First-principles data

a free-standing (100) slab of nonpolar orthorhombic (Pbcn) HfO2 with 6 cation layers (O exchanged for NH on both surfaces at 1 per 30 Å² each, indexed to lattice parameters 4.9, 5.7 and 5.2 Å) was studied in HSE06 on r2SCAN+rVV10 geometries (remark: this method missed its lab check; sensitive to the arrangement of H; the k-mesh can miss a band edge), where its average bulk-referenced IP of the two surfaces equals 7.67 eV. a freestanding Hf0.5Zr0.5O2 membrane with (001) faces and 6 cation layers, derived from the polar oIII polymorph (Pca2_1) (polar axis c, Hf and Zr in alternate planes, 1×2 cell, with 2 × (OH⁻ added on the positive face and H⁺ added on the negative face), doped with 2 N for O and 1 O vacancy per 53 Å² cell, dopants in the outermost cation layer at the polarization's positive face) was studied in r2SCAN+rVV10 (remark: not checked against measurements; includes a lasting rearrangement of the host; sensitive to the arrangement of H; the k-mesh can miss a band edge), where its IE (positive polar face) equals 6.90 eV, its ionisation energy at the polarisation's negative face equals 5.57 eV, its electron affinity of the positive polar surface equals 3.15 eV, its electron affinity (EA) on the face with negative polarisation charge equals 1.82 eV and its calculated E_gap (counting any surface states) equals 3.8 eV. a freestanding ZrO2 membrane with (100) faces and 6 cation layers, derived from the polar oIII polymorph (Pca2_1) (polar c axis, coverage of 1 NH3 per 26 Å² on each face) was studied in HSE06 on r2SCAN+rVV10 geometries (remark: not checked against measurements; sensitive to the arrangement of H; the k-mesh can miss a band edge), where its mean ionization potential (IP) of the top and bottom surfaces equals 6.67 eV, its electron affinity χ (two-surface average) equals 1.82 eV and its calculated E_gap (counting any surface states) equals 4.8 eV.